Compound, Symmetry, System, Method, "Bulk resistivity × MFP, basal plane [10⁻¹⁶ Ω m²]", (ρλ)_c [10⁻¹⁶ Ω m²]
TaMoN, P3m1, on the lattice of HfMoN, r2SCAN, 7.829, 6.567
hexagonal NiSe, -, -, PBEsol, 10.45, 5.761